DFT results

## an O vacancy in amorphous InGaZnO4 of low density (4.75 g/cm³), 168-atom sample no. 6
HISS results
remark: a learned potential made the glass; not checked against measurements
percolation barrier for migration, referenced to the deepest site, charge +2: 2.06 eV